Calculated properties

Calculations on hexagonal ThCoP [No. 194] (no spin) with r²SCAN yield a formation enthalpy of -1.11 eV atom⁻¹. With GGA-PBE, we obtain for tetragonal Na4SiS4 (sodium orthothiosilicate) [No. 137] a formation enthalpy of -1.09 eV atom⁻¹. With r²SCAN, we obtain for rhombohedral LiEuS2 [No. 166] a formation enthalpy of -1.77 eV atom⁻¹. Calculations on Sc3RhN [P4/nmm] with r²SCAN yield a formation enthalpy of -1.26 eV atom⁻¹. With r²SCAN, we obtain for trigonal Cs4Li2Pr4Bi5 [No. 164] a formation enthalpy of -0.80 eV atom⁻¹. With r2SCAN+rVV10, we obtain for Sr4SiI3Br [C2/m] a formation enthalpy of -1.54 eV atom⁻¹. With r2SCAN+rVV10, we obtain for rhombohedral AuScO2 [No. 166] a formation enthalpy of -2.46 eV atom⁻¹. With HSEsol, we obtain for monoclinic LuCu2ScS4 [No. 6] a formation enthalpy of -1.55 eV atom⁻¹. With r²SCAN, we obtain for CaIrO3 [Cmcm] (no spin) a formation enthalpy of -1.89 eV atom⁻¹. Calculations on tetragonal K2MnCl5 [No. 123] with r2SCANh yield a formation enthalpy of -1.84 eV atom⁻¹. Calculations on monoclinic CoPS (cobalt phosphosulfide) [No. 14] with r²SCAN yield a formation enthalpy of -0.61 eV atom⁻¹. With r2SCAN+rVV10, we obtain for rhombohedral Bi2CdSe4 [No. 166] a formation enthalpy of -0.52 eV atom⁻¹. Calculations on monoclinic BiCdS2Br [No. 12] with GGA-PBE yield a formation enthalpy of -0.58 eV atom⁻¹. With r²SCAN, we obtain for hexagonal Pd6Si2B [No. 189] a formation enthalpy of -0.49 eV atom⁻¹. With HSEsol, we obtain for rhombohedral NaInSe2 [No. 166] a formation enthalpy of -0.94 eV atom⁻¹. With GGA-PBEsol, we obtain for cubic WFe2Be [No. 225] a formation enthalpy of -0.14 eV atom⁻¹.